| Crystal | Method | Remark | Dissociation energy D_0 [eV] |
|---|---|---|---|
| the gas-phase dissociation HfCl3(OSiMe3)⁺ → HfCl3⁺ + OSiMe3 | ωB97M-V//ωB97X-D3(BJ) | not checked against measurements | 4.38 |